Calculated properties

Sn4Ge2Se3Te3 (P2/m, monoclinic) by PET-MAD-S 1.6 (machine-learned potential) → bulk modulus 46 GPa